Within OFR2, CoPtCu5 [Cm] is found to have a magnetic moment per atom of 0.23 μ_B/atom.

Within rev-vdW-DF2, a sheet of Sb3Se4 [C2/m] (2 layers) is found to have a D(E) averaged from about 0.2 eV below to about 0.2 eV above EF of 0.363 states/eV per atom.

The Cu_Au defect in Pd2AuZn intermetallic [P4/mmm] (1 in 8) was studied in r2SCAN meta-GGA, where its a equals 2.952 Å, its lattice parameter c equals 6.840 Å, its average distance from the dopant site to its 12 nearest neighbors equals 2.828 Å and its relative change in mean atomic volume equals -1.041 %.

Within DFT-LDA, a (110) slab of Sn3Se4 (tin selenide) [C2/m] (11.5 Å film) is found to have a workfunction of 4.87 eV.

A (100) slab of Mg2Au2Ag3 intermetallic [C2/m] (4.4 Å film) was studied in DFT (PBEsol), where its computed energy band gap equals 0.00 eV.

A sheet of TaO2I [Cmcm] (2 layers) was studied in rev-vdW-DF2, where its electron affinity (EA) equals 5.01 eV.

The neutral Tl_i defect in ClSTl3 [C2/m] (30-atom cell, from the pure elements) was studied in DFT-LDA (remark: doubtful: it includes the strain energy of another functional's geometry), where its defect formation enthalpy ΔHf equals 0.44 eV.

A neutral Ga vacancy (5-fold site) in Ca2Rh4InGa3 [P-4m2] (30-atom cell, from the pure elements) was studied in optB88-vdW (remark: doubtful: it includes the strain energy of another functional's geometry), where its defect formation enthalpy ΔHf equals 1.61 eV.

Within r2SCAN meta-GGA, a (010) slab of BeCdSe2 (beryllium cadmium selenide) [Pna2_1] (11.9 Å film) is found to have a computed min. direct gap of 2.710 eV.

Within PBEsol+DMFT, MnFe2Co3 intermetallic [Cmmm] is found to have a largest persistent d-electron local moment in the paramagnet of 2.351 μB and a maximum short-time (τ = 0) d-shell moment of 2.902 μB.

The Ti_Nb defect in TaNb2Mo3 intermetallic [P4/mmm] (1 in 8) was studied in r2SCAN meta-GGA, where its D(E) averaged from about 0.4 eV below to about 0.4 eV above EF equals 0.800 states/eV per atom.

Co3Pt4Ni2 intermetallic [C2/m] was studied in HISS, where its computed energy band gap equals 0.00 eV.